DFT results

DFT-HSE06 run on NbW2S4Te2 (Cm), sheet, 2 layers finished: density of states within about 0.2 eV of the Fermi level = 0.263 states/eV per atom
r2SCAN+SOC run on Ru3IrCu2Al6 (P4/mmm), neutral Ir vacancy, 48-atom cell finished: density of states within about 0.4 eV of the Fermi level = 0.454 states/eV per atom
r2SCAN+rVV10 run on CsPb2Cl5(100) (Immm), d_slab = 10.8 Å finished: ionization potential = 6.30 eV
DFT-PBEsol run on Ca3Cu2O5 (Immm), (010) surface, 7.6 Å film finished: density of states within about 0.2 eV of the Fermi level = 0.350 states/eV per atom